{"formula": "Ga₃Ni₂Ca₃", "sg": "C2/m", "xc": "MACE-MPA-0 (machine-learned potential)", "wavenumber of the lowest-lying optical phonon at the Brillouin zone centre (negative if imaginary) [cm⁻¹]": 28.80}
{"formula": "TiWNi2Si2", "sg": "P21/m", "xc": "SevenNet-0 (machine-learned potential)", "wavenumber of the lowest-lying optical phonon at the Brillouin zone centre (negative if imaginary) [cm⁻¹]": 71.21}
{"formula": "AuNbTi", "sg": "P4/nmm", "xc": "PBEsol", "wavenumber of the lowest-lying optical phonon at the Brillouin zone centre (negative if imaginary) [cm⁻¹]": 83.45}
{"formula": "LaY2ScIn4", "sg": "R-3m", "xc": "PBEsol", "wavenumber of the lowest-lying optical phonon at the Brillouin zone centre (negative if imaginary) [cm⁻¹]": 56.93}